Calculated properties

We ran MACE-MPA-0 (machine-learned potential) on Co₂LaSi₂Zr (P3̄m1, #164) and found that its V/N is 18.0 Å^3/atom.
We ran PBEsol on Al₄NP₃ (Amm2, #38) (pressure: 8 GPa) and found that its V/N is 16.3 Å^3/atom.
When Mo₂Si₄TiV (Pmm2, #25) is calculated with PET-MAD-S 1.6 (machine-learned potential), the V/N is 14.1 Å^3/atom.
When GeSi₃Y₄ (Cm, #8) is calculated with PET-OMat-S (machine-learned potential), the V/N is 22.0 Å^3/atom.
We ran Stillinger-Weber (force field) on ZnHg3S4 (Amm2) and found that its V/N is 25.9 Å^3/atom.
We ran PBEsol on MnNi7 (Fm-3m) and found that its V/N is 10.6 Å^3/atom.
We ran r²SCAN on Cd₂HgPbSTe₃ (Pm, #6) and found that its V/N is 35.5 Å^3/atom.
When AlLiMoOs (F4̄3m, #216) (-1.2% biaxial strain parallel to (001)) is calculated with MS0, the V/N is 13.4 Å^3/atom.
We ran PBEsol on Ge₃Mg₂ (Pnnm, #58) and found that its V/N is 20.5 Å^3/atom.
We ran BEEF-vdW on BiIn₄Sb₃ (P4̄3m, #215) (+3% biaxial strain parallel to (001)) and found that its V/N is 39.5 Å^3/atom.
We ran r²SCAN on Ge₂Ni₃Pt (P4mm, #99) and found that its V/N is 12.9 Å^3/atom.
We ran SCAN+rVV10 on rock-salt calcium selenide and found that its V/N is 26.0 Å^3/atom.